Pd3Ru2PtSi3 [#38] by LAK (remark: doubtful: it includes the strain energy of another functional's geometry) -> mixing enthalpy with respect to P-62m PdRuSi and P-62m PdPtSi -7.125 meV per atom